According to r2SCAN meta-GGA, Co14 Ni1 [P4₂/mnm, #136] has a site magnetic moment (max.) of 2.04 Bohr magnetons, a Js of 1.91 T, an abs((N_↑ − N_↓)/(N_↑ + N_↓)) at EF of 77 % and an energy gain of the FM state over the most stable alternative spin configuration of 126 meV per magnetic atom.